DFT results

formula & symmetry & case & functional & volume [Å3/atom] \\
\hline
Hf4BP3 & Pm-3m & at 4.5 GPa & r2SCAN & 16 \\
Zn7Se5Te2 & R3m & - & Stillinger-Weber (force field) & 24 \\
PdSi$_{2}$ & Pnnm & - & r2SCAN & 16 \\
Sc$_{4}$Co$_{2}$NiZn & R-3m & +4.5% uniaxial strain along [1-100] & PBEsol & 16 \\
V4GaPb & P4/mmm & - & PET-MAD-S 1.6 (machine-learned potential) & 15 \\
Zn2SnPbAs2Sb2 & Fmm2 & - & PBEsol & 29 \\
In$_{2}$ZnTe$_{2}$ & P2$_{1}$/m & - & r2SCAN & 29 \\
Cs$_{4}$K$_{2}$SbP & P-6m2 & +1% uniaxial strain along [0001] & r2SCAN & 47 \\